4H-SiC, (H_i + V_Si) complex, polytype: 4H, defect charge: 0, total spin: 3/2, Si site: hexagonal, approx. defect point group: C3v | r2SCAN on HSE06 geometries (remark: a state with opposed spins is lower; not HSE06's ground state) | total net spin on carbon atoms 2.79 electrons | total net spin on hydrogen atoms 0.09 electrons | total net spin on silicon atoms 0.12 electrons
cubic diamond (C), N_i defect, q = 0, S = 1/2, approximately C_2v symmetry | PBEsol on HSE06 geometries | total net spin on carbon atoms 0.99 electrons | total net spin on nitrogen atoms 0.01 electrons